First-principles data

Within HSE, Co2AlSi2 (P-3m1) (+1% biaxial strain in the (0001) plane) is found to have an average volume per atom of 12 Å3/atom.
hexagonal HfZrCS (#186) was studied in r²SCAN+SOC, where its mean density of states in a window of roughly ±0.2 eV centred on E_F equals 0.193 states/eV per atom.
Within r²SCAN-L, trigonal La3LuO6 (#156) (at p = 15 GPa) is found to have a calculated E_g of 4.0 eV.
Within r²SCAN, orthorhombic zirconium monogermanide (ZrGe) (#63) is found to have a lattice parameter a of 3.829 angstrom, a b-axis length of 10.14 angstrom, a unit-cell edge length c of 3.865 angstrom, a density of 7.249 g/cm3, a nearest-neighbor distance averaged over all atoms of 2.684 angstrom and a shortest Zr nearest-neighbour distance of 2.735 angstrom.
Within r²SCAN-L, orthorhombic CaRu2P2 (#69) is found to have a calculated E_g of 0.0 eV.
Within PET-OMat-S (machine-learned potential), tetragonal Zr4Nb3 (#139) is found to have a C44 of 6.78 GPa, a Poisson's ratio (Voigt–Reuss–Hill average) of 0.458, a polycrystalline longitudinal sound velocity of 3.889 km s⁻¹, a transverse elastic wave velocity in the polycrystal of 1.084 km s⁻¹ and a Debye temperature (elastic) of 134.0 K.
monoclinic CuCdAlTe3 (#8) was studied in HSE, where its calculated smallest valence-to-conduction band gap at the same k-point equals 1.475 eV.
Within GGA-PBEsol, tetragonal Rb2MnI4 (#139) (-0.75% (001) biaxial strain) is found to have an average volume per atom of 41 Å3/atom.
Within HSE12s, rhombohedral MoGeO2 (#166) (-3% uniaxial deformation along [11-20], cell otherwise fixed) is found to have an average Fermi velocity of 7.054 10⁵ m/s and an axial stress under uniaxial loading (tensile positive) of -8.991 GPa.
ScAu4In (Cmmm) was studied in BLYP, where its average volume per atom equals 20 Å3/atom.
Within GGA-PBEsol, Mg3Zn2Se5 (I-4m2) (+1% uniaxial strain along [110]) is found to have a strain energy of 0.244 meV/atom and an axial stress under uniaxial loading (tensile positive) of 0.324 GPa.
orthorhombic In2PSb (#31) was studied in GGA-PBEsol, where its lowest Γ-point phonon frequency excluding acoustic modes (imaginary reported as negative) equals 24.52 cm-1, its Tr(κ_L)/3 at 300 K equals 8.299 W/(m K) and its average κ_L at 300 K (isotopically pure) equals 8.323 W/(m K).
Within PET-MAD-S 1.6 (machine-learned potential), cubic Hf2AgGa (#225) is found to have a lowest Γ-point phonon frequency excluding acoustic modes (imaginary reported as negative) of 110.3 cm-1.
When unstrained AlN (zinc blende, F-43m) is measured, the band gap is 5.34 eV (indirect). 3C-aluminum nitride (+4.5% uniaxial deformation along [001], cell otherwise fixed) was studied in evGW@r²SCAN, where its calculated E_g equals 5.4 eV.
VPd2Pt (P4/mmm) was studied in rev-vdW-DF2, where its mean density of states in a window of roughly ±0.4 eV centred on E_F equals 1.039 states/eV per atom, its spin polarization near the Fermi level equals 70.77 % and its maximum site-projected spin moment equals 1.306 μB.
Within PET-OMAD-S (machine-learned potential), rhombohedral CdZnSeTe (#160) (-0.8% (10-10) biaxial strain) is found to have a strain energy of 0.935 meV/atom and an average in-plane normal stress (+ tensile, − compressive) of -0.653 GPa.
Within DFT-LDA, RbScSbH (P3m1) (remark: doubtful: it relaxed to a cell whose proportions differ from the given one's by over 8%) is found to have an average volume per atom of 28 Å3/atom.
Within GGA-PBEsol, tetragonal BaCaMo2N2 (#115) is found to have a mean density of states in a window of roughly ±0.2 eV centred on E_F of 0.366 states/eV per atom, a Voigt–Reuss–Hill shear modulus of 45.71 GPa, an E_VRH of 119.2 GPa, a C11 of 180.0 GPa, a C12 of 76.15 GPa and a C13 of 62.93 GPa.
Within PET-OMAD-S (machine-learned potential), SrSn2SbAs (C2/m) is found to have an average volume per atom of 29 Å3/atom.
Within r²SCAN, monoclinic Sr6S5Se (#12) (+2.25% (001) biaxial strain) is found to have a lowest Γ-point phonon frequency excluding acoustic modes (imaginary reported as negative) of 91.78 cm-1.
Within HISS, orthorhombic HfMoGe (#62) is found to have a calculated E_g of 0.0 eV.
rhombohedral Ta2InC (#160) (constrained to the Hf2InC lattice) was studied in mBEEF, where its mean density of states in a window of roughly ±0.2 eV centred on E_F equals 0.412 states/eV per atom and its average Fermi velocity equals 4.738 10⁵ m/s.
Within DFT-LDA, Hf3MoZr2C2N4 (Amm2) is found to have a mean density of states in a window of roughly ±0.4 eV centred on E_F of 0.383 states/eV per atom and a maximum site-projected spin moment of 0.276 μB.
Within GGA-PBEsol, GePtO4 (Cmmm) (remark: without LO-TO splitting) is found to have a highest phonon wavenumber at q = 0 (without LO–TO splitting) of 801 cm-1.